{"compound": "MoGeSi(110) surface", "space_group": "P4/mmm", "system": "film thickness 9.2 Å", "method": "PBEsol", "work function [eV]": 4.33}
{"compound": "Ca2WO5", "space_group": "C2", "system": "(001) surface, 21.5 Å film", "method": "r2SCAN", "surface energy [J/m²]": 0.68}
{"compound": "Hf2SnGeO8", "space_group": "Cmm2", "system": "P-for-O substitution (P_O) (site 4 of 4), substitution level 1/32", "method": "r2SCAN", "lattice constant a [Å]": 6.758, "lattice constant b [Å]": 6.647, "lattice constant c [Å]": 6.351, "mean distance from the doped site to its 3 nearest neighbours [Å]": 2.373, "change in volume per atom [%]": 2.366}
{"compound": "Rb3HCl2", "system": "(11-20) film, t_film ≈ 9 Å, surface ∥ parent {110}_cubic", "method": "HSE06", "calculated smallest direct gap [eV]": 3.602}
{"compound": "BaCa2Mg2In2", "space_group": "R-3m", "system": "(11-20) surface, 10.2 Å film", "method": "HSE06", "calculated band gap [eV]": 0.00}
{"compound": "MnRuNiAl", "space_group": "F-43m", "system": "(110) surface, 4.1 Å film", "method": "SOGGA", "net magnetic moment [μB per atom]": 0.93}
{"compound": "TaFe4In", "space_group": "F-43m", "system": "neutral vacant In site (Va_In), 24 atoms/cell", "method": "r2SCAN+SOC", "density of states within about 0.4 eV of the Fermi level [states/eV per atom]": 0.794, "net spin moment of the cell [μB]": 31.96, "largest spin moment on one atom [μB]": 2.470, "largest orbital moment on one atom, in size [μB]": 0.064}
{"compound": "ScAuZnAl(110) surface", "space_group": "F-43m", "system": "film thickness 9.1 Å", "method": "r2SCAN", "mean distance to the nearest neighbour [Å]": 2.703, "distance between the film's outermost nuclei [Å]": 7.919, "shortest distance between two atoms [Å]": 2.633}